DFT results

At the rVV10 level, a 2D sheet of monoclinic indium gallium telluride InGa2Te3 (Cm) (2 layers) shows an orientationally averaged effective hole mass (harmonic average) of 0.884 m₀.
According to r2SCAN meta-GGA, orthorhombic intermetallic YNiAl3(001) surface (Pnma) (21.1 Å film) has a density of electronic states g(E) within roughly 0.2 eV on either side of the Fermi level of 0.405 states/eV per atom.
At the r2SCAN meta-GGA level, a substitutional N impurity at the O site (NO) in monoclinic F4 O2 Os1 Rb2 (C2/m) (1 in 8) (remark: doubtful) shows a calculated largest energy gap near the Fermi level of 1.020 eV.
According to PET-MAD-S 1.6 (machine-learned potential), a substitutional Cd impurity at the Al site (CdAl) (site 6 of 7) in monoclinic Al7 As5 Ga1 P3 (Pm) (1 in 14) has a ΔE_sub of 1.44 eV.
At the GGA-PBEsol level, a substitutional Mo impurity at the W site (MoW) in monoclinic strontium cobalt tungsten oxide Sr2CoWO6 (P2_1/c) (1 in 4) shows a density of electronic states g(E) within roughly 0.4 eV on either side of the Fermi level of 0.338 states/eV per atom, a spin polarization near the Fermi level of -83.56 %, a total magnetic moment per cell of 12 μ_B and a largest atomic spin magnetic moment of 2.569 μ_B.
According to HISS, orthorhombic Ca2 Cl1 Cs2 F3 H2 (Fmmm) (remark: doubtful: the cell and its end members may not have kept one structure) has a ΔH_mix relative to CsCaHF2 (P4/mmm) and CsCaHCl2 (P4/mmm) of 34.53 meV atom⁻¹.
According to GGA-PBEsol, a substitutional Ba impurity at the Gd site (Ba_Gd) in zircon GdVO4 (1 in 6) (remark: doubtful) has a total magnetic moment per cell of 34.52 μ_B and a largest atomic spin magnetic moment of 6.881 μ_B.
According to r2SCAN meta-GGA, a substitutional Zn impurity at the Ir site (ZnIr) (4-fold site) in tetragonal magnesium iridium copper boride Mg2Ir5CuB2 (P4/mbm) (1 in 20) has a lattice parameter a of 9.337 Å, a c lattice constant of 2.924 Å, an average nearest-neighbor distance at the 4-coordinate dopant site of 2.337 Å and a relative variation of the volume per atom of 0.201 %.
At the r²SCAN+D3(BJ)-ATM+SOC level, a neutral Se vacancy defect (VSe) (next to 1 Cd and 3 Hg) in rhombohedral Cd6 Hg1 S5 Se2 (R3m) (42-atom cell, from the pure elements) (remark: doubtful: it includes the strain energy of another functional's geometry) shows an E_form of 1.89 eV.
According to r2SCAN meta-GGA, a substitutional In impurity at the Pb site (InPb) in monoclinic lead titanium oxide PbTi3O7 (P2_1/m) (1 in 4) has a lattice parameter a of 6.575 Å, a b-axis lattice constant of 3.774 Å, a c lattice constant of 10.77 Å, an average nearest-neighbor distance at the 5-coordinate dopant site of 2.159 Å and a relative variation of the volume per atom of -0.984 %.
According to GGA-PBEsol, a substitutional Al impurity at the Ge site (AlGe) in tetragonal titanium germanide Ti3Ge (I4/mmm) (1 in 9) has a density of electronic states g(E) within roughly 0.4 eV on either side of the Fermi level of 1.119 states/eV per atom.
According to r²SCAN+D3(BJ), monoclinic scandium sulfide Sc6S5(110) surface (C2/m) (5.2 Å film) has a density of electronic states g(E) within roughly 0.2 eV on either side of the Fermi level of 0.747 states/eV per atom.